{"compound": "cubic RbPtTe", "space_group": "P2_13", "method": "r²SCAN", "calculated density [g/cm3]": 7.24, "energy relative to competing phases [meV per atom]": 143, "cohesion energy [eV per atom]": 3.56, "DOS at the Fermi level [per eV per atom]": 0.21}
{"compound": "cubic Ti6PdZn", "space_group": "F4_132", "method": "r2SCAN+rVV10", "remark": "the magnetic order is undecided", "magnetization M [μB/atom]": 0.0}
{"compound": "trigonal Ga8Sn3O16", "space_group": "P-3m1", "method": "r²SCAN", "cell volume per atom [A^3/atom]": 14}
{"compound": "Y2ScIrW2O12", "space_group": "P21", "method": "HSE", "calculated band-gap energy [eV]": 2.3}
{"compound": "cubic Rh2Bi (211)", "space_group": "Fm-3m", "method": "r²SCAN", "surface energy [J m⁻²]": 0.5}
{"compound": "Nb3W2Si3C", "space_group": "P63/mcm", "system": "(10-10) surface", "method": "RPBE", "ΔE_H (RPBE) [eV]": -0.64, "ΔE_O (RPBE) [eV]": -0.84, "ΔE_H* − ΔE_O* (RPBE) [eV]": 0.20}
{"compound": "orthorhombic B6AsP5 (110)", "space_group": "C222", "system": "alternative slab cut", "method": "r²SCAN", "surface energy [J m⁻²]": 2.6}
{"compound": "rhombohedral CaHf2N2", "space_group": "R-3m", "system": "neutral missing N atom, N-rich regime", "method": "r²SCAN", "formation energy [eV]": 4.3}